Simulation summary

formation of AlCl₂ and CH₃Cl from AlCl₃ and CH₃ via gas-phase abstraction; ωB97M-V//ωB97X-D3(BJ); Eckart tunneling factor at the highest transition state (100 °C) 1; Eckart tunneling factor at the highest transition state (200 °C) 1; Eckart tunneling factor at the highest transition state (300 °C) 1; Eckart tunneling factor at the highest transition state (400 °C) 1
InMe3 adsorbed on Si(100)-(2×1), with one NH2 and one H on each dimer, and every NH2 on the same side of the row, coverage 0.85 per nm², intact; r2SCAN+rVV10; shortest bond from adsorbate In to surface N 2.39 Å; largest change in In-C bond length on adsorption 0.027 Å
monoclinic HfO2 [P21/c], Se on O's site, on the O site with 3 Hf neighbours at a mean 2.08 Å, net spin 0 μB at charge +6 and 1 μB at charge +5, in a metastable form at charge +5; r²SCAN (remark: it has rearranged away from the named sites; one charge is never the lowest (negative U); an unsure charge correction; such barriers missed their lab check, and real ones can be far lower); Marcus capture barrier (electron capture at charge +6) 0.61 eV
bare Mo(110) slab, C atom (bonded to 2 H and 2 C; one of 2 alike) of intact adsorbed BuOH, coverage 0.89 per nm²; r2SCAN+rVV10; bond length C-H 1.10 Å; bond length C-C 1.52 Å; height above the adsorbate-free surface's top heavy atom 3.7 Å
low-density a-InGaZnO₄ model with ρ = 5.53 g·cm⁻³, O vacancy (charge +1; the missing O was bonded to 1 In, 1 Ga and 1 Zn; nearest metals In at 2.3 Å, Zn at 2.3 Å, Ga at 2.6 Å, Zn at 3.2 Å and Zn at 3.4 Å); HSE06 on r2SCAN geometries (remark: not checked against measurements; a learned potential made the glass; it may ionize in a larger cell); standard deviation of the whole ESR pattern from In, Ga and H hyperfine splittings 587.7 mT; standard deviation of the whole ESR pattern from In, Ga and H hyperfine splittings (without the nucleus that adds most) 21.7 mT; participation ratio of the spin (as a share of a cell of about 170 atoms) 0.025
gaseous SiH3Cl, name: chlorosilane; r2SCAN-D4//ωB97X-D3(BJ); adiabatic ionization energy 10.98 eV
self-trapped holes (a peroxide at charge +2) in amorphous In-Ga-Zn oxide (In:Ga:Zn = 5:1:6), mean over sites at the top of the valence band; HSE06 (relaxed in HSE06) (remark: a learned potential made the glass; not checked against measurements, and a related check on crystals missed); effective correlation energy U -0.88 eV
low-cristobalite SiO₂(101) carrying 4.9 single (Q³) SiOH groups per 100 Å², reaction O-SiH2(NEt2)* + H → O-SiH2(NEtCHMe)* + H2 (hydrogen abstraction by a radical; following O-H* + SiH2(NEt2)2 → O-SiH2(NEt2)* + HNEt2; the grafted Si is bonded to one O of the surface), 1.63 nm² cell; r2SCAN+rVV10; highest occupied level of the slab (before the step, relative to vacuum) -6.23 eV; lowest unoccupied level of the slab (before the step, relative to vacuum) -1.05 eV; change in the cell's outward dipole (at the transition state, from the surface before the step) -0.24 e Å